DFT results

At the r²SCAN level, MgYAg2 (Fm-3m) shows a theoretical density of 6.468 g/cc, an average nearest-neighbor distance ⟨dNN⟩ of 3.016 angstrom, a lattice parameter a of 6.964 angstrom and a mean bond length between the Y site and its 8 nearest neighbours of 3.016 angstrom. According to r2SCAN+D3(BJ), Tl2Ga2S3Te (P3m1, #156) has a volume per atom of 26.8 A^3/atom. At the PET-OMat-S (machine-learned potential) level, BeOsPb (I4mm, #107) shows a K0 of 105 GPa. At the SOGGA level, Ti3TaNb2Mn3Ru3 (Cmm2, #35) shows a DOS within ~0.4 eV of EF of 0.364 states/eV per atom and a formation energy referenced to the P4mm phases of TiNbMnRu and TiTaMnRu of 0.14 meV per atom. At the vdW-DF-C09 level, TiV2Ir (F-43m, #216) shows a heat of formation of -0.52 eV per atom. At the GGA-PBEsol level, AgInSTe (I2_12_12_1, #24) shows a K0 of 50 GPa. At the r2SCAN+D3(BJ) level, Mo2SeTe3 (Pm, #6) (+3% strain along the [100] axis, no transverse cell relaxation) shows a DOS within ~0.2 eV of EF of 0.305 states/eV per atom, a total energy per atom referenced to zero strain of 10.51 meV per atom and a longitudinal stress in uniaxial tension (+) or compression (−) of 4.257 GPa. At the LDA level, CuSbSn (F-43m, #216) shows a Voigt–Reuss–Hill shear modulus of 15.55 GPa, an isotropic Young's modulus in the Voigt–Reuss–Hill (VRH) scheme of 43.87 GPa, an elastic stiffness c11 of 140.9 GPa, an elastic stiffness c12 of 52.08 GPa, an elastic stiffness c44 of 6.29 GPa and a ν_VRH of 0.410.